Within r2SCAN+rVV10, a neutral Co-on-Ti antisite (site 1 of 3) in Co$_{6}$NiTi$_{5}$ [C2/m, monoclinic] (24-atom cell, from the pure elements) (remark: doubtful: it includes the strain energy of another functional's geometry) is found to have a formation energy of -0.19 eV. Within rMS-RPBEl, a (1 0 0)-oriented Al$_{5}$AsNP$_{3}$ surface [Imm2, orthorhombic] (7.5 Å film) is found to have a calculated band gap of 1.28 eV. Neutral interstitial Ca in Ca$_{4}$GeN$_{8}$Sn$_{3}$ [R-3m, rhombohedral] (32-atom cell) was studied in DD-RSH-CAM, where its calculated widest gap near the Fermi level equals 1.556 eV and its calculated gap between filled and empty levels equals 1.556 eV. Within PBEsol+DMFT, In substituting for Sn in BaCrSn2F8 [P-1] (1 in 6) is found to have a largest lasting moment of a d shell in the paramagnet of 3.872 μB and a largest instantaneous moment of a d shell of 3.913 μB. Ru$_{4}$ScSn$_{6}$ [I-42m, tetragonal] was studied in PBEsol, where its calculated band gap equals 0.00 eV. Sb substituting for As in YPdAs [P4/nmm] (1 in 8) was studied in SOGGA, where its density of states within about 0.4 eV of the Fermi level equals 0.200 states/eV per atom. Within HSE06, Sb substituting for Ge (next to 4 Sn) in SnGe2 [I-4m2] (1 in 20) is found to have a density of states within about 0.4 eV of the Fermi level of 0.146 states/eV per atom. AsIn$_{4}$P$_{2}$Sb [Pm, monoclinic] was studied in B3LYP, where its calculated widest gap near the Fermi level equals 0.533 eV and its calculated gap between filled and empty levels equals 0.533 eV. The (110) surface of Sc4RhGa3 [P4/mmm] (11.6 Å film) was studied in HSEsol, where its calculated band gap equals 0.00 eV. A P substitutional on S (site 1 of 3) in PdS$_{8}$Ti$_{4}$ [C2/m, monoclinic] (1 in 16) was studied in PBEsol, where its density of states within about 0.4 eV of the Fermi level equals 0.384 states/eV per atom. A neutral O interstitial defect in AlCoTa$_{4}$ [P4/mcc, tetragonal] (24-atom cell) was studied in r2SCAN, where its density of states within about 0.4 eV of the Fermi level equals 0.733 states/eV per atom. Within optB88-vdW, CsRbK4O2Cl2 [P4/m] is found to have a formation energy of -1.77 eV/atom. Within HSE06, Ti6CON [P42nm] is found to have a volume of 12.3 Å³/atom. A neutral Cl interstitial in RbMgBiCl6 [P312] (27-atom cell) was studied in LAK, where its net spin moment of the cell equals 1 μB and its largest spin moment on one atom equals 0.376 μB. Within MACE-MPA-0 (machine-learned potential), a (1 0 0)-oriented Cd$_{5}$HgTe$_{6}$ surface [C2, monoclinic] (13.8 Å film) is found to have a surface energy of 0.17 J/m2. a (1 1 0)-oriented Mn$_{2}$Ti$_{7}$ surface [C2/m, monoclinic] (11.5 Å film) was studied in LDA (remark: doubtful: it includes the strain energy of another functional's geometry), where its surface energy equals 2.41 J/m2.